## amorphous Al2O3 with 7.2 OH per nm², reaction O-[C4H12NSi]* + AlMe3 → O-AlMe2* + [C4H12NSi]Me (AlMe3 = trimethylaluminium) at a full inhibitor layer of bis(dimethylamino)dimethylsilane (bound by SiMe2(NMe2)2 + H* → SiC4H12N* + C2H7N; 1.8 per nm²), 1.11 nm² cell
optB88-vdW//r2SCAN+rVV10 results
remark: not checked against measurements; one patch of a glass that a learned potential made; the slab has a lower form
ΔE$_{rxn}$ (separated reactants → adsorbed products): -0.72 eV
ΔE$_{r}$ for non-interacting reactants going to non-interacting products: 0.06 eV

## lone Nb ad-atom directly on TiN(100), with no layer in between
RPBE results
remark: the same calculation in r2SCAN+rVV10 missed its lab check on barriers; the program warned about an electronic state
adatom migration barrier for hopping in the most favourable direction: 0.332 eV

## 4H-SiC, C–P defect pair (C$_{\mathrm{i}}$–P$_{\mathrm{Si}}$), 4H polytype, charge +1, spin 1, on the hexagonal site of Si, about Cs symmetry, nucleus: Si with 4 C at 1.79 to 1.88 Å, 1.79 Å from the atom with the most spin, mean of 2 alike
PBEsol on HSE06 geometries results
Voronoi atomic spin population ρ: 0.053 electrons

## SiH3(NMe2) adsorbed on fluorinated wurtzite ZnO(10-10), with 11.9 F per nm², coverage 0.75 × 10¹⁴ cm⁻², molecular state
ωB97M-V//r2SCAN+rVV10 results
remark: not checked against measurements; the surface is metastable, as it has a lower form; at best metastable, as a reacted form is lower in r2SCAN+rVV10; a bond of the surface opens
energy of adsorption, negative when adsorption is favorable: -1.36 eV

## a single C adatom on Ni(111)
r2SCAN+rVV10 results
remark: not checked against measurements
adsorption energy referenced to the isolated gas-phase atom (negative if bound): -6.657 eV

## interstitial O in amorphous InGaZnO4, at a site where it rests at charge 0 as a peroxide ion, with O bonded to In at 2.15 Å, Ga at 2.20 Å, In at 2.30 Å, and O bonded to Ga at 1.95 Å, Zn at 2.13 Å
DD-PBE0 results
remark: a learned potential made the glass; not checked against measurements, and a related check on crystals missed; a single hole may be bound too weakly; one site in one model; includes a lasting rearrangement of the glass
effective correlation energy U: -1.59 eV

## gaseous La(SH), name: (sulfanyl)lanthanum
PBE0-D3(BJ)//ωB97X-D3(BJ) results
remark: not checked against measurements
adiabatic ionisation energy: 5.63 eV
EA_vert: 0.83 eV
adiabatic electron affinity (EA_a): 0.85 eV
vertical photodetachment energy of the anion: 0.92 eV

## 5-layer stack of BN in Ab Bc Ab Ca Ab stacking, stacking sequence read from the bottom up, capital letters denote anions
LDA results
remark: not checked against measurements
ΔV (electrostatic potential averaged over atomic sites, layer 2 − layer 1, counted from the bottom): 157.4 mV
ΔV (electrostatic potential averaged over atomic sites, layer 3 − layer 2, counted from the bottom): -141.6 mV
ΔV (electrostatic potential averaged over atomic sites, layer 4 − layer 3, counted from the bottom): -142.7 mV
ΔV (electrostatic potential averaged over atomic sites, layer 5 − layer 4, counted from the bottom): 126.4 mV

## amorphous In-Ga-Zn-O (In:Ga:Zn = 3:1:1), Ga atom (bonded to 4 O; 3.59 Å from the defect) at an O vacancy (charge 0; the missing O was bonded to 3 In; nearest metals In at 1.7 Å, In at 1.8 Å, In at 2.2 Å, In at 3.2 Å and Ga at 3.6 Å)
HSE06 on r2SCAN geometries results
remark: such values missed their lab check; a learned potential made the glass
⁷¹Ga C_Q: -18.6 MHz

## bare Ag(111) substrate, ordered monolayer of the thiol C4H10S (R-SH → RS* + ½ H2, R = butyl)
optB88-vdW on rev-vdW-DF2 geometries results
remark: not checked against measurements; without the metal adatoms that real thiolates bind; a small difference, which magnifies errors
reaction energy per additional molecule as coverage goes from 3.97 to 4.63 nm⁻² (negative if favourable): -1.1 eV
reaction energy per additional molecule as coverage goes from 4.63 to 5.56 nm⁻² (negative if favourable): -0.8 eV

## clean copper (111) surface, reaction Zr(NMe2)4 → Zr(NMe2)3* + NMe2* (Zr(NMe2)4 = tetrakis(dimethylamido)zirconium), lateral cell area: 0.88 nm²
rev-vdW-DF2//r2SCAN+rVV10 results
remark: not checked against measurements
adsorbed-product state energy with respect to the isolated reactants (with annealing of the surface): -1.24 eV

## loss of CH$_{3}$ from Al(CH$_{3}$)$_{3}$* to give Al(CH$_{3}$)$_{2}$* + CH$_{3}$* on Al-terminated θ-CuAl$_{2}$(001) already covered by 6.8 CH$_{3}$ per nm², simulation cell of 1.46 nm² in the surface plane
harmonic transition-state theory on rev-vdW-DF2 results
remark: this method missed its lab check on clean surfaces' barriers; the surface itself rearranges; the layer rearranges into a higher form than its reference, and a lower one may exist
log10 of the forward rate constant in s⁻¹ at 200 °C: -0.6
log10 of the forward rate constant in s⁻¹ at 300 °C: 1.4
log10 of the forward rate constant in s⁻¹ at 400 °C: 2.8
lg(k$_{rev}$/s⁻¹) at 300 °C, site-normalised, unit coverages: 8.4
log10 of the reactive sticking probability at 300 °C, assuming no blocking by the layer: -11.7

## CH$_{2}$NC(CH$_{3}$)NC + O → CHNC(CH$_{3}$)NC + OH reaction with all species adsorbed on Ir(111)
rev-vdW-DF2 results
remark: not checked against measurements
ΔE$_{rxn}$ (species adsorbed separately): 0.10 eV

## second intermediate in the aqueous cleavage of the Si-O bond of SiH2(OH)-OSiH3 (a cluster model of hydrogen silsesquioxane) by HF with H3O⁺, 3 further explicit waters, etchant at 1 mol/L, its parts already together, associative path; at this point: adduct
B3LYP-D4/C-PCM results
length of the Si–O bond to the leaving group: 1.844 Å
Si–F distance to the incoming group: 1.734 Å
bond angle between the newly attached and departing groups: 179 °

## an isolated pair of neutral F and Tl atoms, lowest electronic state found, relative to the separate atoms
scalar-relativistic Hartree-Fock results
remark: not checked against measurements
interatomic potential energy U(r) at r = 0.25 Å: 7065.4 eV
interatomic potential energy U(r) at r = 0.3 Å: 4547.0 eV
interatomic potential energy U(r) at r = 0.35 Å: 3064.9 eV
interatomic potential energy U(r) at r = 0.4 Å: 2149.7 eV
interatomic potential energy U(r) at r = 0.45 Å: 1548.6 eV
interatomic potential energy U(r) at r = 0.5 Å: 1133.9 eV

## β-Si$_{3}$N$_{4}$, Ge hopping between interstitial positions, path: the lowest for long-range travel along one line, charge 0
HSE06 results
remark: not checked against measurements
barrier height for migration: 0.07 eV
pressure derivative of the migration barrier, dE_m/dP: -0.3 Å^3
dE_m/dε for in-plane biaxial strain, (001) plane (ε > 0 in tension): -8 meV/%
dE_m/dε (uniaxial stress ∥ [100], tensile ε > 0): -2 meV/%

## a-In-Zn-O (cation ratio In:Zn = 1:5), Zn atom (neighbours O at 1.87, 1.91, 1.98 and 2.01 Å; nearest metal Zn at 2.77 Å; 3.29 Å from the defect) at interstitial H (charge 0; as H on metal; nearest metals Zn at 1.7 Å, Zn at 1.8 Å, Zn at 2.1 Å, Zn at 3.0 Å and Zn at 3.1 Å)
r²SCAN results
remark: a learned potential made the glass; the structure isn't a minimum in HSE06; this form is never the stable one in HSE06
s-like net spin within the atom's PAW radius: -0.002 electrons
atomic p spin population (PAW sphere): -0.001 electrons
d component of the site-projected spin magnetisation (PAW sphere): 0.012 electrons

## Mo(OH)Cl$_{4}$ on (110)-oriented tetragonal MoSi$_{2}$ with a mixed Mo/Si terminating layer
rev-vdW-DF2 results
total net Bader charge summed over the adsorbate atoms: -1.35 e
ΔWF on adsorption, 1.25 nm² per adsorbate: 1.13 eV
ω$_{max}$ of the adsorbate (harmonic): 3610 cm-1

## gaseous SnF(OH), name: fluoro(hydroxo)tin
binary-encounter-Bethe (BEB) theory on Hartree-Fock orbitals with an ωB97M-V threshold results
remark: not checked against measurements
Maxwellian electron-impact ionization rate coefficient at T$_{e}$ = 2 eV: 1.1e-16 m³/s
Maxwellian electron-impact ionization rate coefficient at T$_{e}$ = 3 eV: 9.7e-16 m³/s
Maxwellian electron-impact ionization rate coefficient at T$_{e}$ = 5 eV: 6.8e-15 m³/s
Maxwellian electron-impact ionization rate coefficient at T$_{e}$ = 10 eV: 3.8e-14 m³/s

## amorphous HfO2 with 6.7 OH per nm², reaction O-[C6H11]* + HfCp(NMe2)3 → O-Hf(C5H5)(NMe2)2* + [C6H11]NMe2 (HfCp(NMe2)3 = (cyclopentadienyl)tris(dimethylamido)hafnium) at a full inhibitor layer of 3-hexyne (bound by hexyne + H* → C6H11*; 2.5 per nm²), 1.19 nm² cell
r2SCAN+rVV10 results
remark: not checked against measurements; one patch of a glass that a learned potential made; the separated products may be too high
ΔE$_{r}$ for non-interacting reactants going to non-interacting products: -0.28 eV

## LuSi (Cmcm), (110) top surface, current along [001], single crystal with fully diffuse surfaces
r2SCAN + a Boltzmann size-effect model results
remark: not checked against measurements; its bulk resistivity comes from a calculation that missed its lab check
resistivity of a 5 nm wide square wire at 295 K: 17.0 uOhm cm
resistivity of a 10 nm wide square wire at 295 K: 13.2 uOhm cm
resistivity of a 20 nm wide square wire at 295 K: 11.2 uOhm cm

## amorphous In-Ga-Zn-O (In:Ga:Zn = 1:2:1), O atom (bonded to 1 In and 2 Ga at 1.82 to 2.16 Å), melt-quench model no. 1, without defects
LAK on r2SCAN geometries results
remark: such values missed their lab check; a learned potential made the glass
¹⁷O QCC (C_Q): 5.45 MHz

## gaseous TaCl4(NMe3), name: tetrachloro(trimethylamine)tantalum
ωB97M-V//ωB97X-D3(BJ) results
remark: not checked against measurements
adiabatic electron affinity (EA_a): 1.60 eV

## wurtzite AlN with 33.3% Gd on the cation sublattice, (0001) film, ε$_{xx}$ = ε$_{yy}$ = +3%, single SQS cell (Al$_{32}$Gd$_{16}$N$_{48}$)
PBEsol results
remark: not checked against measurements
static relative permittivity ε$_{r}$ normal to c at constant strain: 12.07
static dielectric constant along c at fixed strain: 16.20

## HfZrO4 (P-1), P on O's site, an ordered alloy, on the 2i site with 1 Hf + 2 Zr + 1 O neighbours at a mean 2.20 Å
DD-RSH-CAM results
remark: an unsure finite-size correction; this method missed its lab check
transition level (5+/3+) above E$_{v}$: 3.31 eV
transition level (5+/3+) below E$_{c}$: 3.21 eV

## wurtzite Al0.75Sc0.25N with Zr on 6.25% of the cation sites and compensating vacancies on 2.08% of the cation sites, stress-free, one quasi-random Al32Sc12Zr3N48 cell
r2SCAN+rVV10 results
remark: this method missed its lab check
k_t²: 19.8 %

## W (Im-3m), step along [001] on the (110) surface, unreconstructed, one layer high, from the vicinal (310) surface with terraces 4.5 Å wide
RPBE on rescaled PBEsol geometries results
remark: the same calculation in r2SCAN+rVV10 missed its lab check
energy to form one repeat length of step edge: 817 meV
step energy per unit length: 255.4 meV/Å

## Pd (Fm-3m), in tension along [110], other stresses relaxed
r²SCAN results
remark: a lower, probably false magnetic state was set aside; run without spin, though a magnetic state lies lower at the highest stress
lowest phonon frequency at 8.8% tensile strain (small-supercell wavevectors, translational modes excluded, negative if imaginary): 1.70 THz

## gaseous Re(OH)2, name: dihydroxorhenium
binary-encounter-Bethe (BEB) theory on Hartree-Fock orbitals with an ωB97M-V threshold results
remark: not checked against measurements; its ionization threshold is unsure; Hartree-Fock's electronic state may differ from DFT's; a ground state's spin is unsure
total electron impact ionisation cross-section at 10 eV: 0.189 Å²
total electron impact ionisation cross-section at 12 eV: 0.588 Å²
total electron impact ionisation cross-section at 15 eV: 1.46 Å²
total electron impact ionisation cross-section at 20 eV: 3.22 Å²
total electron impact ionisation cross-section at 30 eV: 5.79 Å²
total electron impact ionisation cross-section at 50 eV: 7.92 Å²

## ZrO2 (Pca21), interstitial Ag
HSE06 results
remark: this charge state isn't settled
d$_{NN}$(Ag–O) at q = -2: 2.25 Å
d$_{NN}$(Ag–O) at q = -3: 2.22 Å

## substitutional F at the O site in a-InGaZnO with In:Ga:Zn = 4:2:3, Fermi level at E$_{c}$, reference states 1/2 F$_{2}$ and 1/2 O$_{2}$, first shell of the O site before defect formation: Ga 1.82 Å, Zn 1.97 Å, Zn 2.02 Å, In 2.26 Å
HSE06 results
remark: a learned potential made the glass; not checked against measurements; one site in one model
E$_{f}$ (q = +1): -0.82 eV
E$_{f}$ (q = -1): 1.00 eV

## tantalum boride (Ta$_{3}$B$_{4}$) (Immm, #71)
rev-vdW-DF2 results
remark: not checked against measurements
heat of formation at 298 K from harmonic phonons: -0.782 eV per atom